Relaxed structures from a DFT study of Al(CH3)2 adsorbed on Al/Ni-terminated NiAl(110) precovered with 3.2 PF3 per nm²

They can include metastable forms and reference structures, such as a clean host or a free molecule. Learned potentials proposed many of the starting structures, and made any amorphous part.

A slab (Al33C2F9H6Ni32P3), relaxed in rev-vdW-DF2 with the first 32 atoms held:
85
Lattice="9.9787 0 0 -3.3262 9.408 0 0 0 22.5" pbc="T T F"
Ni 0 0 6
Al 2.495 0 6
Ni 4.989 0 6
Al 7.484 0 6
Al -0.832 2.352 6
Ni 1.663 2.352 6
Al 4.158 2.352 6
Ni 6.652 2.352 6
Ni -1.663 4.704 6
Al 0.832 4.704 6
Ni 3.326 4.704 6
Al 5.821 4.704 6
Al -2.495 7.056 6
Ni 0 7.056 6
Al 2.495 7.056 6
Ni 4.989 7.056 6
Al 0.832 1.176 8.037
Ni 3.326 1.176 8.037
Al 5.821 1.176 8.037
Ni 8.316 1.176 8.037
Ni 0 3.528 8.037
Al 2.495 3.528 8.037
Ni 4.989 3.528 8.037
Al 7.484 3.528 8.037
Al -0.832 5.88 8.037
Ni 1.663 5.88 8.037
Al 4.158 5.88 8.037
Ni 6.653 5.88 8.037
Ni -1.663 8.232 8.037
Al 0.832 8.232 8.037
Ni 3.326 8.232 8.037
Al 5.821 8.232 8.037
Ni 0.005 0.005 10.032
Ni 1.637 2.331 10.022
Al 4.149 2.345 10.027
Ni -1.653 4.731 10.042
Ni -0.003 7.056 10.041
Al -0.843 9.394 10.021
Ni 1.646 9.38 10.029
Al 7.494 0.034 10.084
Al 9.115 2.34 10.084
Ni 6.653 2.356 10.073
Al 0.848 4.725 10.08
Ni 3.314 4.707 10.067
Al 5.834 4.74 10.086
Al 2.487 7.026 10.086
Ni 5.005 7.081 10.068
Al 7.478 7.059 10.11
Ni -0.012 3.546 11.94
Ni 4.962 3.508 11.934
Ni 3.332 8.241 11.941
Ni 3.277 1.121 11.981
Ni -1.608 8.328 12.021
Al 0.781 1.206 12.136
Al 5.722 1.168 12.098
Al 2.508 3.433 12.094
Al 7.467 3.588 12.082
Al -0.825 5.913 12.104
Al 4.169 5.885 12.096
Al 0.864 8.193 12.141
Al 5.829 8.296 12.112
Ni 8.214 1.241 12.291
Ni 1.701 5.801 12.286
Ni 6.653 5.944 12.302
Al 2.711 0.203 14.19
P 7.905 1.329 14.348
P 1.746 5.423 14.333
P 6.615 5.978 14.381
H 1.758 8.447 14.819
F 6.434 1.512 14.934
F 2.259 4.005 14.865
H 0.788 1.819 15.085
F 8.57 2.466 15.224
F 6.66 4.622 15.198
F 0.403 5.447 15.175
F 5.397 6.624 15.16
F -2.219 6.729 15.186
F 8.305 0.096 15.255
F 2.628 6.28 15.323
C 0.827 8.797 15.281
C 1.447 1.029 15.457
H 0.827 0.248 15.927
H 0.4 7.977 15.88
H 4.432 0.197 15.981
H 2.072 1.477 16.249

A slab (Al33C2F9H6Ni32P3), relaxed in rev-vdW-DF2 with the first 32 atoms held:
85
Lattice="9.9787 0 0 -3.3262 9.408 0 0 0 22.5" pbc="T T F"
Ni 0 0 6
Al 2.495 0 6
Ni 4.989 0 6
Al 7.484 0 6
Al -0.832 2.352 6
Ni 1.663 2.352 6
Al 4.158 2.352 6
Ni 6.652 2.352 6
Ni -1.663 4.704 6
Al 0.832 4.704 6
Ni 3.326 4.704 6
Al 5.821 4.704 6
Al -2.495 7.056 6
Ni 0 7.056 6
Al 2.495 7.056 6
Ni 4.989 7.056 6
Al 0.832 1.176 8.037
Ni 3.326 1.176 8.037
Al 5.821 1.176 8.037
Ni 8.316 1.176 8.037
Ni 0 3.528 8.037
Al 2.495 3.528 8.037
Ni 4.989 3.528 8.037
Al 7.484 3.528 8.037
Al -0.832 5.88 8.037
Ni 1.663 5.88 8.037
Al 4.158 5.88 8.037
Ni 6.653 5.88 8.037
Ni -1.663 8.232 8.037
Al 0.832 8.232 8.037
Ni 3.326 8.232 8.037
Al 5.821 8.232 8.037
Ni 0.002 0.003 10.04
Ni 1.642 2.331 10.025
Al 4.154 2.346 10.028
Ni 0.003 7.058 10.04
Al -0.84 9.395 10.018
Ni 1.65 9.381 10.026
Al 7.496 0.027 10.081
Ni 6.657 2.349 10.069
Al 9.12 2.337 10.083
Ni -1.653 4.725 10.054
Al 0.852 4.724 10.081
Ni 3.321 4.707 10.069
Al 5.841 4.734 10.088
Al 2.49 7.024 10.084
Ni 5.006 7.073 10.057
Al 7.483 7.055 10.107
Ni -0.005 3.539 11.941
Ni 4.973 3.506 11.94
Ni 3.338 8.232 11.941
Ni 3.286 1.119 11.98
Ni -1.597 8.324 12.014
Al 0.788 1.201 12.138
Al 5.728 1.165 12.097
Al 2.516 3.435 12.097
Al 7.477 3.559 12.093
Al -0.809 5.909 12.101
Al 4.184 5.882 12.097
Al 0.871 8.197 12.139
Al 5.84 8.268 12.103
Ni 8.231 1.207 12.284
Ni 1.714 5.807 12.285
Ni 6.678 5.923 12.3
Al 2.68 0.233 14.189
P 7.898 1.159 14.338
P 1.753 5.459 14.336
P 6.684 5.942 14.378
F 6.409 1.264 14.903
F 2.31 4.071 14.895
H 1.649 8.44 14.925
H 0.77 1.944 14.972
F 7.196 4.679 15.187
F 0.397 5.451 15.16
F 5.334 6.14 15.181
F -2.447 7.027 15.171
F 4.99 9.284 15.172
F 8.504 2.248 15.307
F 2.591 6.363 15.322
C 1.414 1.162 15.386
C 0.703 8.786 15.353
H 0.784 0.419 15.901
H 0.234 7.951 15.899
H 4.281 0.156 16.095
H 2.051 1.643 16.149

A slab (Al33C2F9H6Ni32P3), relaxed in rev-vdW-DF2 with the first 32 atoms held:
85
Lattice="9.9787 0 0 -3.3262 9.408 0 0 0 22.5" pbc="T T F"
Ni 0 0 6
Al 2.495 0 6
Ni 4.989 0 6
Al 7.484 0 6
Al -0.832 2.352 6
Ni 1.663 2.352 6
Al 4.158 2.352 6
Ni 6.652 2.352 6
Ni -1.663 4.704 6
Al 0.832 4.704 6
Ni 3.326 4.704 6
Al 5.821 4.704 6
Al -2.495 7.056 6
Ni 0 7.056 6
Al 2.495 7.056 6
Ni 4.989 7.056 6
Al 0.832 1.176 8.037
Ni 3.326 1.176 8.037
Al 5.821 1.176 8.037
Ni 8.316 1.176 8.037
Ni 0 3.528 8.037
Al 2.495 3.528 8.037
Ni 4.989 3.528 8.037
Al 7.484 3.528 8.037
Al -0.832 5.88 8.037
Ni 1.663 5.88 8.037
Al 4.158 5.88 8.037
Ni 6.653 5.88 8.037
Ni -1.663 8.232 8.037
Al 0.832 8.232 8.037
Ni 3.326 8.232 8.037
Al 5.821 8.232 8.037
Ni 1.663 2.353 10.029
Ni -1.661 4.701 10.018
Al 5.823 4.71 10.048
Ni 4.99 7.055 10.02
Al 7.478 7.051 10.049
Ni 0.002 0.008 10.068
Al 2.514 0.016 10.084
Ni 4.988 0.002 10.052
Al 7.506 0.018 10.077
Al 4.15 2.329 10.084
Al 9.14 2.333 10.082
Ni 6.671 2.358 10.055
Al 0.846 4.717 10.082
Ni 3.319 4.7 10.068
Ni 0.001 7.037 10.057
Al 2.484 7.031 10.077
Ni 3.328 8.231 11.937
Ni 0.014 3.518 11.951
Ni 5.007 3.538 11.952
Ni -1.667 8.212 11.95
Al 0.871 1.173 12.1
Al 5.854 1.177 12.077
Al 2.51 3.494 12.1
Al 7.492 3.576 12.124
Al -0.877 5.856 12.122
Al 4.184 5.893 12.119
Ni 6.644 5.882 12.076
Al 0.841 8.203 12.076
Al 5.82 8.199 12.12
Ni 3.382 1.139 12.301
Ni 8.339 1.181 12.263
Ni 1.661 5.858 12.262
P 8.37 1.257 14.339
P 1.581 5.814 14.337
P 3.575 1.004 14.367
Al 6.378 6.038 14.45
H 4.715 4.056 14.945
H -2.211 8.21 14.984
F -0.228 1.254 15.117
F 4.909 1.496 15.075
F 7.745 2.506 15.099
F 2.009 4.506 15.125
F 0.193 6.02 15.086
F 0.192 8.995 15.083
F 7.66 0.133 15.199
F 2.42 6.845 15.199
F 2.562 1.745 15.323
C 5.311 4.776 15.519
C 7.232 7.434 15.544
H 5.99 4.201 16.172
H 4.636 5.345 16.181
H -2.026 6.959 16.232
H 6.463 7.917 16.17

A slab (Al33C2F9H6Ni32P3), relaxed in rev-vdW-DF2 with the first 32 atoms held:
85
Lattice="9.9787 0 0 -3.3262 9.408 0 0 0 22.5" pbc="T T F"
Ni 0 0 6
Al 2.495 0 6
Ni 4.989 0 6
Al 7.484 0 6
Al -0.832 2.352 6
Ni 1.663 2.352 6
Al 4.158 2.352 6
Ni 6.652 2.352 6
Ni -1.663 4.704 6
Al 0.832 4.704 6
Ni 3.326 4.704 6
Al 5.821 4.704 6
Al -2.495 7.056 6
Ni 0 7.056 6
Al 2.495 7.056 6
Ni 4.989 7.056 6
Al 0.832 1.176 8.037
Ni 3.326 1.176 8.037
Al 5.821 1.176 8.037
Ni 8.316 1.176 8.037
Ni 0 3.528 8.037
Al 2.495 3.528 8.037
Ni 4.989 3.528 8.037
Al 7.484 3.528 8.037
Al -0.832 5.88 8.037
Ni 1.663 5.88 8.037
Al 4.158 5.88 8.037
Ni 6.653 5.88 8.037
Ni -1.663 8.232 8.037
Al 0.832 8.232 8.037
Ni 3.326 8.232 8.037
Al 5.821 8.232 8.037
Ni 0.003 0.005 10.037
Ni 1.64 2.332 10.023
Al 4.152 2.346 10.028
Ni -1.654 4.729 10.046
Ni 0 7.057 10.042
Al -0.842 9.395 10.02
Ni 1.648 9.381 10.029
Al 7.495 0.031 10.082
Al 9.118 2.339 10.082
Ni 6.655 2.354 10.071
Al 0.849 4.724 10.08
Ni 3.316 4.707 10.068
Al 5.836 4.738 10.087
Al 2.488 7.026 10.085
Ni 5.005 7.076 10.064
Al 7.48 7.058 10.108
Ni -0.01 3.543 11.94
Ni 4.966 3.508 11.938
Ni 3.334 8.237 11.941
Ni 3.281 1.121 11.981
Ni -1.603 8.327 12.017
Al 0.787 1.204 12.136
Al 5.726 1.168 12.097
Al 2.512 3.434 12.096
Al 7.471 3.577 12.085
Al -0.821 5.911 12.101
Al 4.173 5.884 12.098
Al 0.868 8.195 12.141
Al 5.834 8.284 12.108
Ni 8.225 1.228 12.284
Ni 1.702 5.803 12.285
Ni 6.662 5.936 12.301
Al 2.708 0.208 14.192
P 7.913 1.261 14.341
P 1.722 5.43 14.333
P 6.645 5.965 14.38
H 1.745 8.447 14.834
F 6.439 1.432 14.925
F 2.232 4.015 14.874
H 0.798 1.845 15.082
F 8.306 -0.001 15.214
F 6.896 4.631 15.195
F 0.366 5.454 15.155
F 5.351 6.425 15.17
F -2.302 6.873 15.177
F 8.572 2.369 15.255
F 2.588 6.291 15.333
C 0.812 8.795 15.292
C 1.449 1.05 15.454
H 0.824 0.275 15.928
H 0.379 7.971 15.881
H 4.411 0.19 15.999
H 2.08 1.493 16.244

A slab (Al33C2F9H6Ni32P3), relaxed in rev-vdW-DF2 with the first 32 atoms held:
85
Lattice="9.9787 0 0 -3.3262 9.408 0 0 0 22.5" pbc="T T F"
Ni 0 0 6
Al 2.495 0 6
Ni 4.989 0 6
Al 7.484 0 6
Al -0.832 2.352 6
Ni 1.663 2.352 6
Al 4.158 2.352 6
Ni 6.652 2.352 6
Ni -1.663 4.704 6
Al 0.832 4.704 6
Ni 3.326 4.704 6
Al 5.821 4.704 6
Al -2.495 7.056 6
Ni 0 7.056 6
Al 2.495 7.056 6
Ni 4.989 7.056 6
Al 0.832 1.176 8.037
Ni 3.326 1.176 8.037
Al 5.821 1.176 8.037
Ni 8.316 1.176 8.037
Ni 0 3.528 8.037
Al 2.495 3.528 8.037
Ni 4.989 3.528 8.037
Al 7.484 3.528 8.037
Al -0.832 5.88 8.037
Ni 1.663 5.88 8.037
Al 4.158 5.88 8.037
Ni 6.653 5.88 8.037
Ni -1.663 8.232 8.037
Al 0.832 8.232 8.037
Ni 3.326 8.232 8.037
Al 5.821 8.232 8.037
Ni 4.984 0.002 10.026
Al 7.49 0.014 10.046
Ni 1.666 2.344 10.021
Al 9.145 2.344 10.037
Ni 8.313 4.708 10.01
Ni 4.995 7.057 10.012
Ni 0.005 0 10.072
Al 4.175 2.371 10.084
Ni 6.648 2.354 10.072
Al 0.849 4.721 10.075
Ni 3.326 4.7 10.108
Al 5.803 4.68 10.072
Al 2.479 7.035 10.073
Al -2.479 7.082 10.076
Ni 0.001 7.055 10.105
Al -0.847 9.381 10.086
Ni 6.649 5.879 11.938
Ni 3.327 8.25 11.947
Ni 3.33 1.167 11.962
Ni 0.001 3.508 11.957
Al 0.833 1.189 12.12
Al 5.834 1.155 12.127
Ni 8.332 1.2 12.054
Al 2.481 3.472 12.103
Al 7.524 3.531 12.088
Al -0.856 5.831 12.087
Al 4.183 5.934 12.088
Al 5.775 8.243 12.109
Al 0.855 8.265 12.118
Ni 1.672 5.867 12.236
Ni 4.999 3.542 12.253
Ni -1.674 8.207 12.265
P 5.203 3.656 14.317
P 1.666 5.784 14.311
P -1.855 8.133 14.334
Al 8.401 1.396 14.468
F 6.646 3.404 14.993
H 6.098 0.261 15.064
F 2.212 4.49 15.053
F 4.929 5.012 15.096
F 0.3 5.871 15.111
F -2.233 6.788 15.08
F -2.966 9.018 15.091
H 0.721 2.429 15.152
F 2.454 6.845 15.175
F 4.404 2.692 15.281
F -0.649 8.567 15.264
C 7.109 0.321 15.496
C -0.32 2.499 15.498
H -0.608 3.561 15.461
H 4.154 8.694 15.574
H 7.025 0.73 16.517
H -0.347 2.182 16.555
